MgNiSiO₄ in Imma was studied in r2SCAN+U, quasi-harmonic to first order, where its orientation-averaged CLTE at 300 K calculated with r²SCAN+U equals 6.1 ppm/°C, its linear expansion coefficient α averaged over 300–1000 K using r2SCAN with a Hubbard U correction equals 8.0 ppm/°C, its average Grüneisen parameter at 300 K (r2SCAN+U) equals 1.25 and its αK_T at 300 K from r²SCAN+U equals 3.71 MPa/K.